Computed values

Task: estimate the PBEsol on rescaled r2SCAN geometries result for an interstitial oxygen atom paired with a substitutional sulfur atom on the copper site in copper (space group Fm-3m, no. 225) (supercell of 108 sites, pair distance 3.85 Å, 1 shared host neighbour, O with 6 neighbouring Cu) (remark: not checked against measurements).
Answer: pair binding energy (positive when binding is favorable) -0.006 eV

Task: estimate the rev-vdW-DF2 result for the reaction Rh(acac)(cod)* + O* → Rh(cod)* + CH3C(O)2CHC(CH3)O* on Rh(111) (acac: acetylacetonate, cod: 1,5-cyclooctadiene) (remark: this method missed its lab check; the saddle is only one stage's, and another may be higher; DFT didn't follow the whole path).
Answer: ΔE‡ from the separately adsorbed reactants 1.28 eV